Q: What does DFT-PBEsol give for Cu3VSTe3 (R3m)?
A: The conduction-band effective mass is 1.38 m_e.

Task: estimate the HSE06+D3(BJ) result for GeSSe9Sn4 (Cm).
Answer: conduction-band effective mass 0.41 m_e